Computed values

Compound & Method & Remark & E_bind at the most favourable binding site, free-atom reference, positive when bound [eV] & Energy at the top of the pass-through barrier, relative to the atom far from the sheet [eV] & Energy at the most stable site relative to an adatom on the pristine sheet [eV] & ΔE_TS for passing through the sheet (ref. adatom on pristine sheet) [eV] \\
\hline
one palladium atom on free-standing graphene with a six-atom hole (one ring) whose 6 rim atoms are replaced by oxygen & rev-vdW-DF2 on r2SCAN+rVV10 geometries & the same calculation in r2SCAN+rVV10 missed its lab check & 1.51 & -0.41 & -0.21 & 0.90 \\